Calculated properties

Sb2Te3 (R-3m), at 8 GPa; PBE+D3(BJ); lattice constant a: 4.045 Å; lattice constant c: 29.07 Å; density: 7.574 g/cm³; mean distance to the nearest neighbour: 2.951 Å; shortest distance from Sb to its first shell of neighbours: 2.930 Å; longest distance from Sb to its first shell of neighbours: 3.037 Å; vs experimental value: Sb2Te3 (R-3m) at ambient pressure: a = 4.25 Å, density 6.5 g/cm³ (300 K)